r2SCAN run on diamond cubic Si in Fd-3m, Se on Si's site, in its lowest form at each charge finished: relaxation volume for q = +1, EF at the VBM = 5.5 Å³, Ω_rel for q = +1 with EF at the conduction-band minimum = 2.7 Å³, strain derivative of the defect formation energy, dE_f/dε, for biaxial tension in the (001) plane, q = +1, EF at the VBM = -42 meV/%, slope of defect formation energy vs. tensile strain, uniaxial stress along [110], charge +1, Fermi level at the valence band edge = -20 meV/%
B2GP-PLYP-D3(BJ)//ωB97X-D3(BJ) run on gas-phase dissociation Zr(NEtMe)4 → Zr(NEtMe)3 + NEtMe (remark: not checked against measurements) finished: BDE(0 K) = 3.94 eV